compound; space group; method; NLO coefficient d_powder [pm/V]; d_max for E(2ω) ∥ E(ω) [pm/V]; Miller coefficient [pm/V]
AlNb3(PO4)6; R3, rhombohedral; r2SCAN meta-GGA; 1.56; 2.15; 0.140